Calculated properties

According to r2SCAN50, a neutral Ge-site vacancy (site 2 of 5) in Sn<sub>3</sub>Ge<sub>5</sub>Se<sub>5</sub>Te<sub>3</sub> (#6) (32-atom simulation cell) has a theoretical gap between filled and empty levels of 0.000 eV.
According to DD-RSH-CAM, substitutional Ir on the Si site in Mg<sub>2</sub>SiO<sub>4</sub> (#227) (sublattice concentration 1/4) has a theoretical gap between filled and empty levels of 4.305 eV, a net spin moment of the cell of 1 μB and a largest spin moment on one atom of 0.551 μB.
At the DFT (PBEsol) level, W substituting for Ge in GeCu2O4 (Fddd) (1 in 4) shows a theoretical gap between filled and empty levels of 0.000 eV.
According to DFT-LDA, substitutional Pb on the As site (site 1 of 3) in SbAs<sub>3</sub>Te<sub>6</sub> (#11) (sublattice concentration 1/12) has a theoretical gap between filled and empty levels of 0.000 eV.
At the DD-RSH-CAM level, substitutional Bi on the Si site in HP-clinoenstatite MgSiO<sub>3</sub> (sublattice concentration 1/8) shows a theoretical gap between filled and empty levels of 3.950 eV, a net spin moment of the cell of 1 μB and a largest spin moment on one atom of 0.276 μB.
At the DFT (PBEsol) level, a neutral N vacancy (next to 3 Al, 2 Sc and 1 Y) in YScAl2N4 (C2/m) (32-atom cell) shows a theoretical gap between filled and empty levels of 0.000 eV.
At the DFT (PBEsol) level, PtSi<sub>4</sub>P<sub>4</sub> (#1) shows a theoretical gap between filled and empty levels of 0.000 eV.
According to MVS, substitutional Ge on the Sn site in Sn<sub>3</sub>PbBa<sub>4</sub>O<sub>12</sub> (#229) (sublattice concentration 1/6) has a theoretical gap between filled and empty levels of 0.979 eV.